DFT-r2SCAN predicts that C2CuGaTi4 [#187] has a mean interband ε″ (800–2500 nm) of 33.

DFT-r2SCAN predicts that TbGa2 [P6/mmm] has an imaginary part of the interband dielectric function at 0.5 eV of 9.2, an imaginary part of the interband dielectric function at 0.75 eV of 8.1, an imaginary part of the interband dielectric function at 1 eV of 7.3, an imaginary part of the interband dielectric function at 1.25 eV of 11, an imaginary part of the interband dielectric function at 1.5 eV of 17 and an imaginary part of the interband dielectric function at 2 eV of 11.

DFT-r2SCAN gives As2CaRh [#139] an average Bader volume of Ca of 13.5 Å³, an average Bader volume of Rh of 17.9 Å³ and an average Bader volume of As of 24.5 Å³.

DFT-r2SCAN predicts that CsNa2O4Sb [#121] has an electron density-of-states effective mass of 0.46 m_0, a N_C (300 K) of 7.9e+18 cm^-3, an energy separation to the next conduction band of 3.62 eV, a m_h* of 2.1 m_0, a m*_DOS,h of 11 m_0 and a N_V (300 K) of 9.1e+20 cm^-3.

r²SCAN+rVV10 gives AgHgSbSe2 [#11] an energy spacing of the two uppermost valence bands of 0.96 eV.

DFT-r2SCAN predicts that C3HfTi2 [#71] has a Hf 5d PDOS at E_F (states/eV/Hf atom) of 0.081, a Ti 3d PDOS at E_F (states/eV/Ti atom) of 0.12 and a C 2p PDOS at E_F (states/eV/C atom) of 0.14.

DFT-r2SCAN gives Al12Mg16Y [#160] an average Bader charge of Y of 1.26 e, an average Bader charge of Mg of 1.35 e and an average Bader charge of Al of -1.90 e.

r²SCAN+U+rVV10 predicts that (NH4)2Cu(PO3F)2·2H2O [#12] has a ΔH_f of -1.37 eV/atom.

r²SCAN+U predicts that B2O6Sr2V [#166] has a largest magnetic moment from the spin density integrated over an atomic sphere of 2.25 μ_B.

r²SCAN+U predicts that GeIn2NiO6 [#146] has a C15 of 7.4 GPa.

DFT-r2SCAN predicts that Mg2AgZn3 [R-3m] has an average Bader charge of Mg of 1.54 e, an average Bader charge of Ag of -1.28 e and an average Bader charge of Zn of -0.60 e.

r²SCAN+rVV10 gives Cl12CoLa7 [#148] a volume of 33.1 Å³/atom.

DFT-r2SCAN gives Dy2O4SeSi [#57] a Si–O nearest-neighbor distance of 1.63 Å, a Dy–O nearest-neighbor distance of 2.34 Å and a Dy–Se nearest-neighbor distance of 2.87 Å.

DFT-r2SCAN gives Hf2AgZn6 [P6/mmm] a principal component of the electric field gradient at the hafnium site of -17.2 ×10²¹ V/m², an EFG asymmetry (Hf) of 0.00, a Hf quadrupolar coupling constant C_Q (absolute value) of 1401 MHz, a highest ν_NQR(Hf) of 300 MHz, a principal component of the electric field gradient at the silver site of -3.28 ×10²¹ V/m² and an EFG asymmetry (Ag) of 0.00.

DFT-HSE06 gives Sr6As3O [Cmc21] a calculated band-gap energy of 0.00 eV.

r²SCAN+rVV10 predicts that C18H15FN2O2 [P-1] has an energy spacing of the two uppermost valence bands of 0.28 eV.

DFT-r2SCAN gives GeRhTb [#62] an imaginary part of the interband dielectric function at 0.5 eV of 36, an imaginary part of the interband dielectric function at 0.75 eV of 35, an imaginary part of the interband dielectric function at 1 eV of 31, an imaginary part of the interband dielectric function at 1.25 eV of 23, an imaginary part of the interband dielectric function at 1.5 eV of 18 and an imaginary part of the interband dielectric function at 2 eV of 15.

r²SCAN+rVV10 shifted to the HSE06 gap gives C26H24Cd2N6O14 [#2] a n (λ = 589 nm, E at 48° to c) of 1.50, a refractive index at 589 nm for light polarized at 52° to a of 1.88 and a n (λ = 589 nm, E at 46° to c) of 1.89.

DFT-r2SCAN gives BaSn2 [#194] a Sn–Sn nearest-neighbor distance of 2.94 Å and a Ba–Sn nearest-neighbor distance of 3.51 Å.

r²SCAN+rVV10 predicts that Cs2Li2S4Ti [#132] has a principal component of the electric field gradient at the sulfur site of 1.04 ×10²¹ V/m², an EFG asymmetry (S) of 0.35, a S quadrupolar coupling constant C_Q (absolute value) of 1.74 MHz and a highest ν_NQR(S) of 0.888 MHz.

r²SCAN+rVV10 gives Cs2Na2P2Se6 [#12] a ΔH_f of -0.88 eV/atom.

r²SCAN+rVV10 shifted to the HSE06 gap predicts that C4H4BrN2O3Rb [#14] has an energy at which direct absorption first reaches 1 per micrometre of 4.48 eV, a calculated absorption onset relative to the band gap of 0.06 eV, an energy at which direct absorption first reaches 10 per micrometre of 4.98 eV, a direct-transition absorption coefficient α(589 nm) of 0.00 per μm and a η_max of an ideal 0.5 μm thick solar cell (direct transitions only) of 0.0 %.

DFT-r2SCAN gives Au6Ga2Sb [C2/m] a Drude plasma energy ħΩ_p of 5.51 eV, an rms band velocity at the Fermi level of 8.71 ×10⁵ m/s, a ρ_0 × λ of 14.8 ×10⁻¹⁶ Ω m², a lowest plasma frequency ω_p of 4.64 eV, a max. plasma freq. of 6.45 eV and a product of bulk resistivity and mean free path (ρ_0λ) along the optimal axis of 11.7 ×10⁻¹⁶ Ω m².

DFT-r2SCAN gives CaCoGa5 [#123] a real part of the dielectric function at 633 nm of 3.8 and an optical dielectric constant (imaginary part, 633 nm) of 29.